Calculated properties

According to r²SCAN, an In atom (bonded to 6 O; 3.07 Å from the defect) at an O vacancy holding two H (charge +2; as one H on metal and a hydroxyl; the missing O was bonded to 2 In and 2 Ga; nearest metals Ga at 1.8 Å, In at 2.0 Å, Ga at 2.4 Å, In at 2.6 Å and In at 3.7 Å) in melt-quenched amorphous InGaZnO4 (quench rate 270 K/ps) (remark: such values missed their lab check, which had only other elements; a learned potential made the glass) has a ¹¹⁵In nuclear quadrupole coupling constant (C_Q) of 240 MHz and a quadrupole asymmetry parameter η of 0.23.